DFT results

compound; symmetry; method; result
monoclinic Na₂CdPdF₆; P2₁/c, #14; r²SCAN; volume 14.3 A^3/atom
MnRhGe; P63/mmc; r²SCAN; "magnetization 1.08 T; spin polarisation P(E_F) 9 %"
cubic CaPt₃O₄; Pm3̄n, #223; r²SCAN; volume 12.2 A^3/atom
tetragonal Ag₂CuGeSe₄; I4̄, #82; r²SCAN; mean imaginary part of the interband dielectric function from 800 to 2500 nm 6.7